DFT results

PuO(AsO4) [C2/c] by DFT-r2SCAN -> electron density of states mass 24 m_e, effective density of conduction states at 300 K 2.9e+21 per cm³, distance to the next conduction band of its spin 0.05 eV, hole mass 9.4 m_e, hole density of states mass 12 m_e, effective density of valence states at 300 K 9.9e+20 per cm³
BaSbF7 [P-1, no. 2] by DFT-r2SCAN -> bulk modulus 31 GPa
V2AcCs3S8 [P-3m1, no. 164] by r2SCAN+rVV10 -> nearest neighbours (V–S) 2.06 Å, nearest neighbours (Ac–S) 2.91 Å, nearest neighbours (Cs–S) 3.44 Å
Y6PbO12 [P-1, no. 2] by DFT-r2SCAN -> electron mass (at 7° from a) 0.72 m_e, electron mass (at 8° from the normal to the ab plane) 6.5 m_e, electron mass (at 7° from b) 28 m_e